Calculated properties

Compound & Symmetry & System & Method & Result \\
\hline
Ir$_{6}$Nb$_{7}$(10$\bar{1}$1) surface & R$\bar{3}$m, rhombohedral & 4.5 Å thick layer & DFT (r2SCAN) & surface energy per unit area 2.82 J/m2 \\
TaSiC2 & R3m & neutral Ta vacancy, 28-atom cell, from the pure elements & DFT (r2SCAN) & defect formation enthalpy ΔH$_{f}$ 3.39 eV \\
Ag$_{3}$Sn$_{4}$(001) surface & C2/m, monoclinic & 11.1 Å thick layer & DFT (LDA) & mean density of states in a window of roughly ±0.2 eV centred on E$_{F}$ 0.371 states/eV per atom \\
Br$_{6}$CaCsIn(11$\bar{2}$0) surface & P312, trigonal & 7.2 Å thick layer & r2SCAN+D4 & calculated E$_{g}$^dir 2.930 eV \\